DFT results

Compound  Space group  Case  Theory  Remark  Electron affinity (EA) [eV]  expt.
PtAcI  -  bromine-for-iodine substitution (Br_I) in a sheet, x_Br = 25%  HSE  doubtful  3.94  -
AlN (aluminum nitride)  P4₂/mnm  (1 1 0) face, film thickness 13.1 Å  AM05  -  3.17  AlN (P63mc): electron affinity 1.9 eV
Cd₅OS₄  I4̄m2  (1 0 0) face, film thickness 6.1 Å  DFT-LDA  doubtful: the cells may differ in a second way, such as a distortion that only some of them made, so their differences needn't come from the stated change  4.83  -
ordered Hf₀.₈Zr₀.₂Se₂  C2/m  nanosheet, 2-layer  HSE06+D3  -  4.90  -
SnCd₂SiAs₄  I4̄  (1 0 0) face, film thickness 12.0 Å  r²SCAN  -  4.00  -
RbSbS₂  P1̄  (0 1 0) face, film thickness 9.2 Å  TM  -  2.93  -
InCdSbSe  -  (112̄0) thin film, ca. 9 Å thick, in the ordered crystal's own setting, outermost Sb sites occupied by Bi  GGA-PBEsol  -  3.78  -
AgLi₂NaI₄  I4̄2m  (1 0 0) face, film thickness 16.5 Å  r²SCAN  -  3.12  -